At the PBEsol level, CsKNa2Mg4P4 (space group I4mm) shows a volume of 24.8 Å³/atom.
At the r2SCAN level, PbSnS2 (space group No. 38) (under biaxial strain of +2% in the (001) plane) shows a hole mass (harmonic mean over directions) of 0.230 m_e.